Calculated properties

compound, system, method, remark, binding energy offset of the zinc 2p3/2 photoemission peak from the substrate's own peak [eV]
"ZnO(0001) (wurtzite, hydroxylated, 5.6 bridging OH/nm²)", "Zn atom (in C2H5Zn; bonded to C, and to 2 O of the surface) of reacted ZnEt2 (split into C2H5Zn (on O) and C2H5 (on Zn)), coverage 0.92 × 10¹⁴ cm⁻²", HSE06 ΔSCF on r2SCAN+rVV10 geometries, "its lab check passed, but had no case like this; the slab has an unscreened polarization field; the slab's own field lowers the top's lines by roughly 0.2 eV against the substrate's; other products may be lower", 0.74